DFT results

## hexagonal close-packed ruthenium, substitutional Lu, 1 in 36
AM05 results
density of states within about 0.4 eV of the Fermi energy: 0.847 states/eV per atom